Computed values

- Ir in Fm-3m, jump of one solute W atom into a neighboring Ir vacancy, 2.72 Å jump with fractional vector 0, 0.5, 0.5: LAK + a wind-force scattering model (remark: the same calculation in r2SCAN missed its lab check; its sign is often wrong in transition metals) electron-wind coefficient K = Z*_wind ρ for current along the jump (negative for a push along the electron flow) 164 micro-ohm cm